Simulation summary

HISS run on Ga2BP3 (P3m1) finished: calculated bandgap energy = 1.91 eV
PBEsol run on ULi4O5 (I4/m), (1 1 0) surface plane, thickness t = 9.5 Å finished: IP = 5.44 eV
rev-vdW-DF2 run on pentatitanium trisilicide (I4/mcm), Ge replacing Si (10-fold site), substitution level 1/12 finished: mean density of states in a window of roughly ±0.4 eV centred on EF = 1.062 states/eV per atom
PBEsol run on cadmium metagermanate (C2/c), (0 0 1) surface plane, thickness t = 10.5 Å finished: IP = 6.63 eV
r²SCAN run on CdCu2GeTe4 (I-42m), Na replacing Cd, substitution level 1/4 finished: a = 6.206 angstrom, c-axis lattice parameter = 11.98 angstrom, average distance from the dopant site to its 4 nearest neighbors = 2.915 angstrom, relative change in mean atomic volume = 0.580 %
r²SCAN run on BaPtNiAl5 (Imm2) finished: calculated bandgap energy = 0.00 eV
HSE06 run on SrSiAs2, (110)-oriented film, ~10 Å thick, indexed on the ordered crystal's axes, outermost As replaced by Bi finished: calculated bandgap energy = 1.37 eV
PBEsol run on Mn6CoPt (P4/mmm) (remark: doubtful) finished: a = 3.578 angstrom, c-axis lattice parameter = 7.089 angstrom
HSE06+D3 run on LaH2Cl (R-3m) finished: calculated bandgap energy = 3.19 eV
HSE06 run on HfSr2S4 (Pbam) finished: calculated bandgap energy = 2.44 eV
PBEsol run on NiAs-type IrSb, Cu replacing Ir, substitution level 1/24 finished: mean density of states in a window of roughly ±0.4 eV centred on EF = 0.477 states/eV per atom
r2SCAN+rVV10 run on SrGeOSe2 (P212121), (1 0 0) surface plane, thickness t = 7.0 Å finished: IP = 5.76 eV